Simulation summary

| Compound | Symmetry | Functional | Remark | Result |
|---|---|---|---|---|
| rhombohedral V8Co(21-31) | #148 | r2SCAN meta-GGA | - | surface energy 2.79 J/m² |
| tetragonal Co4Pt3(105) | #139 | r2SCAN meta-GGA | - | surface energy 1.98 J/m² |
| Zr4TaAl3 | I4/mcm | r2SCAN meta-GGA | - | formation energy -0.41 eV per atom |
| tetragonal TiMoN2(210) | #123 | r2SCAN meta-GGA | perhaps lowered by a distortion | surface energy 1.38 J/m² |
| cubic K2SeBr6 (potassium hexabromoselenate) | #225 | r2SCAN+rVV10 | - | magnetic moment 0.00 μB per atom |
| cubic Ta2WOs | #225 | r2SCAN meta-GGA | - | bulk modulus 287 GPa |
| orthorhombic distrontium germanide(001) | - | r2SCAN meta-GGA | - | ionization energy 2.47 eV |
| rhombohedral Mn2FeCr3O8 | #166 | r2SCAN+U, by a search for non-collinear orders | - | net moment with spins free to turn 0.00 μB per formula unit |
| Th3Mg2Zn9 | Immm | r2SCAN meta-GGA | - | density 8.11 g/cm³; energy above competing phases 5 meV/atom; cohesive energy 2.75 eV/atom; states at Fermi level 0.44 per eV per atom |
| Ca2LaPt2 | P21/m | r2SCAN meta-GGA | - | bulk modulus 54 GPa |
| rock-salt strontium polonide | - | HSE06 hybrid DFT | - | calculated band gap 2.26 eV |
| orthorhombic Ti5ON4 | #71 | r2SCAN meta-GGA | - | density 5.42 g/cm³; energy above competing phases 35 meV/atom; cohesive energy 6.62 eV/atom; states at Fermi level 0.50 per eV per atom |
| monoclinic RbAg3Te2(001) | #12 | r2SCAN meta-GGA | - | ionization energy 2.65 eV |
| SeO2 | P42/mbc | r2SCAN+rVV10 | - | calculated band gap 4.03 eV |
| cubic ZrTi3N | #221 | r2SCAN meta-GGA | - | density 5.43 g/cm³; energy above competing phases 137 meV/atom; cohesive energy 5.66 eV/atom; states at Fermi level 0.85 per eV per atom |
| tetragonal MnNi7 | #123 | r2SCAN meta-GGA | - | shear modulus 102 GPa; Young's modulus 261 GPa |